Calculated properties

Calculations on a Si• dangling bond, back-bonded to O, O and Ge, near the SiO2/Ge(001) interface (a-SiO2, 1.1 Å from interface 2, E_F at Ge VBM, chemical potential from the H2 molecule) with HISS (remark: one site in one model; a nearby site is lower; a lower state of another sort isn't counted; not checked against measurements) yield a formation energy relative to the H-passivated site (q = 0) of 1.61 eV. Calculations on an In dangling bond with two P and one O back bonds near the interface between HfO2 and In-terminated InP(001) (1.0 Å into the InP from interface 2, the lower cation-terminated (001) face of InP against HfO2, Fermi level at the VBM of InP, against H2 molecules) with HISS (remark: one site in one model; the carrier is trapped on other atoms nearby; not checked against measurements) yield a formation energy relative to the H-passivated site (q = -1) of 2.15 eV. With r2SCAN, we obtain for an N dangling bond (backed by two Si and one Ga) near the interface of Si3N4 on the polar faces of Al0.25Ga0.75N (1.3 Å into the amorphous Si3N4 from interface 1, the metal face, (0001), of Al0.25Ga0.75N against Si3N4, Fermi level at the VBM of Al0.25Ga0.75N, against H2 molecules) (remark: one site in one model; not checked against measurements) a formation energy relative to the H-passivated site (q = +1) of 1.53 eV and a formation energy relative to the H-passivated site (q = -1) of 2.84 eV.